Calculated properties

Task: estimate the r²SCAN result for intermetallic Y$_{3}$Pd$_{2}$Al in #123.
Answer: E$_{f}$ -0.76 eV per atom

Task: estimate the HSE result for a (001)-oriented surface of scandium silver telluride (ScAgTe$_{2}$) in #113 (13.7 Å thick).
Answer: surface energy per unit area 0.29 J/m^2

Task: estimate the PET-OMat-S (machine-learned potential) result for La substituting for Ti in rock-salt TiN in Fm-3m (1 in 27).
Answer: substitutional energy 4.07 eV

Q: What does HSE03 give for a (001)-oriented surface of scandium aluminum nitride (Sc$_{3}$AlN$_{4}$) in #59 (12.3 Å thick)?
A: The valence band maximum below the vacuum level is 3.64 eV.

Q: What does PBEsol+D3(BJ) give for a (010)-oriented surface of indium aluminum phosphide (InAl$_{3}$P$_{4}$) in #8 (9.8 Å thick)?
A: The conduction band minimum below the vacuum level is 3.94 eV.

Task: estimate the GGA-PBEsol result for nordenskiöldine (CaB$_{2}$SnO$_{6}$).
Answer: calculated E$_{gap}$ 3.94 eV

Q: What does PBEsol+DMFT give for vanadium tin platinum selenide (VSnPt$_{2}$Se$_{8}$) in #12?
A: The largest local d moment surviving at long times in the paramagnet is 1.737 μ_B, the max. d-shell μ$_{inst}$ is 2.308 μ_B and the quasiparticle mass renormalisation is 2.566.

Q: What does MACE-MPA-0 (machine-learned potential) give for the (11$\bar{2}$0) intermetallic Mg$_{6}$Ir$_{2}$Ag surface in #164 (4.5 Å thick)?
A: The surface energy per unit area is 0.83 J/m^2.

Q: What does PET-MAD-S 1.6 (machine-learned potential) give for As$_{Se}$ (site 3 of 3) in Mo$_{3}$NbS$_{2}$Se$_{6}$ in #187 (site fraction 1/18) (remark: doubtful: it includes the strain energy of another functional's geometry)?
A: The substitutional energy is 1.09 eV.

Q: What does PBEsol+DMFT give for cobalt nickel germanide (CoNi$_{6}$Ge) in #38 (widely separated impurity pair)?
A: The largest local d moment surviving at long times in the paramagnet is 1.239 μ_B and the max. d-shell μ$_{inst}$ is 1.744 μ_B.

Q: What does PET-OMat-S (machine-learned potential) give for Ge$_{Rh}$ (q = 0) in lanthanum rhodium germanide (La$_{5}$Rh$_{2}$Ge) in #69 (relative to the pure elements, supercell of 32 atoms)?
A: The defect formation energy is -0.16 eV.

Task: estimate the GGA-PBEsol result for the (11$\bar{2}$0) intermetallic Ni$_{2}$AuSn$_{2}$ surface in #156 (8.5 Å thick).
Answer: density of states N(E) averaged over approximately E$_{F}$ ± 0.2 eV 0.595 states/eV per atom